Within HISS+SOC, NaCu2VSe4 (P-42m) is found to have an elastic constant C33 of 32.75 GPa, an elastic constant C44 of 0.63 GPa and a Poisson's ratio (Hill average) of 0.361.